Calculated properties

## AgP3O8 [C2/m, No. 12], conduction electrons
r2SCAN + SOC results
thermopower at 300 K for a doping level of 1e+18 cm⁻³: -419 uV/K
thermopower at 300 K for a doping level of 1e+19 cm⁻³: -227 uV/K
thermopower at 300 K for a doping level of 1e+20 cm⁻³: -76 uV/K

## chalcopyrite LiGaTe2 [I-42d, No. 122], holes in the valence band
HSE06 + SOC results
thermopower at 300 K for a doping level of 1e+18 cm⁻³: 396 uV/K
thermopower at 300 K for a doping level of 1e+19 cm⁻³: 216 uV/K
thermopower at 300 K for a doping level of 1e+20 cm⁻³: 105 uV/K
thermopower at 300 K for a doping level of 1e+21 cm⁻³: 38 uV/K

## Bi6SeO12 [R-3], holes
HSE06 + SOC results
thermopower at 300 K for a doping level of 1e+18 cm⁻³: 636 uV/K
thermopower at 300 K for a doping level of 1e+19 cm⁻³: 438 uV/K
thermopower at 300 K for a doping level of 1e+20 cm⁻³: 247 uV/K
thermopower at 300 K for a doping level of 1e+21 cm⁻³: 94 uV/K

## PbF2 [Fm-3m], holes
HSE06 + SOC results
thermopower at 300 K for a doping level of 1e+18 cm⁻³: 848 uV/K
thermopower at 300 K for a doping level of 1e+19 cm⁻³: 649 uV/K
thermopower at 300 K for a doping level of 1e+20 cm⁻³: 451 uV/K
thermopower at 300 K for a doping level of 1e+21 cm⁻³: 255 uV/K

## C4H8BNaO4 [C2/c, No. 15], holes in the valence band
HSE06 + SOC results
thermopower at 300 K for a doping level of 1e+18 cm⁻³: 672 uV/K
thermopower at 300 K for a doping level of 1e+19 cm⁻³: 474 uV/K
thermopower at 300 K for a doping level of 1e+20 cm⁻³: 278 uV/K
thermopower at 300 K for a doping level of 1e+21 cm⁻³: 96 uV/K

## 1T'-MoTe2, holes in the valence band
r2SCAN + SOC results
remark: The undoped crystal's own electrons and holes change the coefficient by 10 μV/K or more up to 10²⁰ per cm³ at 300 K, up to 10²¹ at 600 K and up to 10²¹ at 900 K, and the second set's often at heavier doping and lower temperature too. Those values, of which some even have their sign reversed, hang on the overlap, and on giving electrons and holes the same relaxation time. r2SCAN can close a real gap. HSE06 gives these bands no gap
thermopower at 300 K for a doping level of 1e+18 cm⁻³: -16 uV/K
thermopower at 300 K for a doping level of 1e+19 cm⁻³: -15 uV/K
thermopower at 300 K for a doping level of 1e+20 cm⁻³: 3 uV/K
thermopower at 300 K for a doping level of 1e+21 cm⁻³: 66 uV/K

## CaAgAlF6 [P-31c, No. 163], holes in the valence band
r2SCAN + SOC results
remark: The holes are so heavy that they may hop rather than move in bands, which the calculation assumes
thermopower at 300 K for a doping level of 1e+18 cm⁻³: 813 uV/K
thermopower at 300 K for a doping level of 1e+19 cm⁻³: 615 uV/K
thermopower at 300 K for a doping level of 1e+20 cm⁻³: 416 uV/K
thermopower at 300 K for a doping level of 1e+21 cm⁻³: 217 uV/K

## Sb2Se3 [P21/m], electrons
HSE06 + SOC results
thermopower at 300 K for a doping level of 1e+18 cm⁻³: -288 uV/K
thermopower at 300 K for a doping level of 1e+19 cm⁻³: -119 uV/K
thermopower at 300 K for a doping level of 1e+20 cm⁻³: -61 uV/K
thermopower at 300 K for a doping level of 1e+21 cm⁻³: -32 uV/K